{"compound": "orthorhombic Pb2ZrSnO6", "space_group": "Amm2, no. 38", "system": "(001) biaxial strain, ε = -2%", "method": "PBEsol", "direction-averaged hole mass mh (harmonic mean) [m0]": 0.592, "average in-plane stress (tensile positive) [GPa]": -4.399}
{"compound": "orthorhombic Al4PSb3", "space_group": "Amm2, no. 38", "method": "PBEsol+D3", "remark": "doubtful: the gap is so narrow that the bands may be inverted", "direction-averaged hole mass mh (harmonic mean) [m0]": 0.173}
{"compound": "GeSiO4", "space_group": "Cc", "system": "+2% biaxial strain in the (100) plane", "method": "BLYP", "remark": "doubtful", "direction-averaged hole mass mh (harmonic mean) [m0]": 8.876}
{"compound": "trigonal ScLuO3", "space_group": "P-3m1, no. 164", "method": "PBEsol", "direction-averaged hole mass mh (harmonic mean) [m0]": 0.833, "shear modulus (VRH average) [GPa]": 43.39, "Young's modulus (Voigt–Reuss–Hill average) [GPa]": 120.3, "single-crystal elastic constant C11 [GPa]": 288.8, "single-crystal elastic constant C12 [GPa]": 173.8}
{"compound": "monoclinic Mo4Se4TeS3", "space_group": "Cm, no. 8", "system": "+3% uniaxial deformation along [100], cell otherwise fixed", "method": "GFN1-xTB (tight binding)", "remark": "doubtful", "direction-averaged hole mass mh (harmonic mean) [m0]": 1.626}
{"compound": "LaLuAl2O6", "space_group": "P4/mmm", "method": "PBE", "remark": "doubtful", "direction-averaged hole mass mh (harmonic mean) [m0]": 0.879}
{"compound": "hexagonal AlN", "space_group": "P63/mmc, no. 194", "system": "-0.75% strain applied along the [11-20] axis", "method": "PBEsol", "direction-averaged hole mass mh (harmonic mean) [m0]": 0.682, "strain energy [meV/atom]": 0.853, "uniaxial stress (+ tensile, − compressive) [GPa]": -4.218}
{"compound": "monoclinic WMo3S5Se3", "space_group": "Cm, no. 8", "system": "ε_biax = +2.4% in the (100) plane, all other strains zero", "method": "PBE+D3(BJ)", "direction-averaged hole mass mh (harmonic mean) [m0]": 0.703, "strain energy [meV/atom]": 16.51, "average in-plane stress (tensile positive) [GPa]": 5.768}
{"compound": "NiAs-type BaO", "method": "r2SCAN+D4", "remark": "doubtful", "direction-averaged hole mass mh (harmonic mean) [m0]": 0.956}
{"compound": "tetragonal Y2Hf2O5Se2", "space_group": "I4/mmm, no. 139", "system": "external pressure of 4 GPa", "method": "r2SCAN", "direction-averaged hole mass mh (harmonic mean) [m0]": 0.556}
{"compound": "nitratine (NaNO3)", "space_group": "R-3c", "system": "+0.75% shear strain between [0001] and [11-20]", "method": "PBEsol", "remark": "doubtful", "direction-averaged hole mass mh (harmonic mean) [m0]": 6.803}
{"compound": "trigonal LaScAl2O6", "space_group": "P-3m1, no. 164", "method": "r2SCAN", "direction-averaged hole mass mh (harmonic mean) [m0]": 1.739}
{"compound": "Ba3Ti2SnO9", "space_group": "Cmmm", "system": "at 10 GPa", "method": "PBEsol+U", "direction-averaged hole mass mh (harmonic mean) [m0]": 1.095}
{"compound": "corundum-type In2O3", "space_group": "R-3c, no. 167", "system": "(0001) biaxial strain, ε = -2.4%", "method": "GLLB-SC", "direction-averaged hole mass mh (harmonic mean) [m0]": 1.370}
{"compound": "zinc-blende CdTe", "space_group": "F-43m, no. 216", "method": "LDA", "direction-averaged hole mass mh (harmonic mean) [m0]": 0.123, "expt.": "hole mass = 0.66 m_e (zincblende)"}
{"compound": "orthorhombic AlGa3N4", "space_group": "Pmm2, no. 25", "method": "PBE+D3(BJ)", "remark": "doubtful", "direction-averaged hole mass mh (harmonic mean) [m0]": 1.508}